LDA run on Ba2OCl2 (space group Ibam) (remark: without LO-TO splitting) finished: highest zone-center phonon frequency = 435 cm-1
PBEsol run on hexagonal La2MoN2O2 (space group #187) finished: net magnetic moment = 0.14 μB/atom
PET-MAD-S 1.6 (machine-learned potential) run on cubic Pb4Te3Se (space group #221), +1% [110] uniaxial strain finished: energy relative to the unstrained cell = 0.385 meV/atom, uniaxial stress, positive in tension = 0.348 GPa
PET-OMAD-S (machine-learned potential) run on LiNbO3-type lithium tantalate, ε_biax = -1.2% in the (11-20) plane finished: energy relative to the unstrained cell = 2.841 meV/atom, mean in-plane stress, positive in tension = -3.661 GPa
EAM (force field) run on PtCu2Al2 (space group R3m) (remark: doubtful: it relaxed to a cell whose proportions differ from the given one's by over 8%) finished: elastic constant C44 = 32.22 GPa, Poisson's ratio (Hill average) = 0.355, longitudinal speed of sound in a polycrystal = 4.383 km/s, transverse speed of sound in a polycrystal = 2.079 km/s, elastic Debye temperature = 288.0 K
LDA run on monoclinic Y6AlN7 (space group #12) (remark: doubtful: it includes the strain energy of another functional's geometry) finished: formation energy = -2.13 eV/atom
PBEsol run on gold(I) bromide, nanosheet finished: mean distance to the nearest neighbour = 2.755 Å, height between the outermost atoms = 4.272 Å, lattice constant a = 4.091 Å, mean distance from the Au site to its 7 nearest neighbours = 2.766 Å
PBEsol run on orthorhombic YCuOS (space group #25) finished: longest distance from Cu to its first shell of neighbours = 2.320 Å